We ran DFT-r2SCAN on Ga at the Cu/TaN coincidence phase boundary, (111) plane of Cu against the N-terminated (0001) plane of WC-type TaN (Cu replaced by a solute atom 0.8 Å from the interface, coverage one solute per 0.66 nm², 4 and 3 surface cells matched, relative rotation 30°, TaN strained -0.6% and -0.6%) (remark: not checked against measurements; an idealized interface, with no sites tried inside the TaN) and found that its solute binding energy relative to a substitutional site in bulk Cu, negative if bound is 0.16 eV.